{"compound": "bare Mo(110)", "system": "surface Mo atom (bonded to 10 Mo, and to 2 C and Ru of the adsorbate; 0.1 Å below the adsorbate-free surface's top heavy atom) beside intact adsorbed tricarbonyl(2,3-dimethylbutadiene)ruthenium, coverage 0.89 per nm²", "method": "RPBE ΔSCF on r2SCAN+rVV10 geometries", "remark": "its lab check passed, but had no case like this; at best metastable, as a reacted form is lower", "Mo 3d5/2 binding energy (referenced to the Fermi level, calibrated to one measured line) [eV]": 227.47, "molybdenum 3d5/2 core-electron binding energy shift (ΔCEBE) from the same level in the substrate [eV]": -0.42}
{"compound": "amorphous Al2O3 between Mo(110) electrodes", "system": "Mo atom (bonded to 1 O at 2.08 Å, 9 Mo at 2.63 to 3.14 Å and 1 Al at 3.04 Å; in the electrode's outer plane) in a stack", "method": "LAK ΔSCF on r2SCAN geometries", "remark": "atoms' shifts narrowly missed their lab check; one small model of the interface; the stack has a lower, rebuilt form", "Mo 3d5/2 binding energy relative to the Fermi level, calibrated to one measured line [eV]": 228.22, "XPS binding-energy shift of Mo 3d referenced to the average line in the electrode's interior [eV]": 0.10}